DFT results

With rev-vdW-DF2, we obtain for the reaction of adsorbed Ti(CH3)2 with adsorbed H to form adsorbed Ti(CH3) and adsorbed CH4 on the Al-terminated (110) facet of Al3Ti (remark: the saddle is only one stage's, and another may be higher; DFT didn't follow the whole path) a Ti-C distance in the transition state (breaking bond) of 2.22 Å, a C-H distance in the transition state (forming bond) of 1.53 Å, a magnitude of the transition state's imaginary frequency (rigid slab) of 984 cm-1, a net Bader charge on the adsorbate in the transition state of -0.37 e and a zero-point correction to the forward barrier of -0.01 eV.
With harmonic transition-state theory on rev-vdW-DF2, we obtain for the reaction Ru(EtCp)(dmpd)* → Ru(EtCp)* + dmpd* on Ru(0001) precovered with 5.0 H per nm² (1.59 nm² cell, dmpd: 2,4-dimethylpentadienyl) (remark: this method missed its lab check on clean surfaces' barriers; the search may have missed a lower arrangement of the layer; DFT didn't follow the whole path; may be too fast, as any rise to the separated fragments isn't counted) a log10 of the forward rate constant in s⁻¹ (200 °C) of 6.3, a log10 of the forward rate constant in s⁻¹ (300 °C) of 7.4 and a log10 of the forward rate constant in s⁻¹ (400 °C) of 8.3.
Calculations on the etch step (*Si)2(*SiH)SiBr + HBr(g) → (*Si)2SiBr2 + *SiH2 (HBr breaking the Si-Si dimer bond) on Si(100)-(2×1), with one H on each dimer atom (1.18 nm² cell) with r2SCAN+rVV10 yield a length of the new Si-Br bond in the product of 2.24 Å and a length of the new Si-H bond in the product of 1.48 Å.
With HSE06 ΔSCF on r2SCAN+rVV10 geometries, we obtain for a C atom (bonded to 3 H and C; C-C 1.54 Å; one of 2 alike) of intact adsorbed AlEt3 on a-Al2O3 (7.2 F/nm²) (θ = 0.90 nm⁻²) (remark: its lab check passed, but had no case like this; one small patch, and a learned potential made the glass; the surface is metastable, as it has a lower form; partly dissociated, with a bond stretched by over 18%; a bond of the surface opens) a core-level C 1s binding energy (from the vacuum level of the adsorbate-free surface, calibrated to one measured line) of 290.40 eV.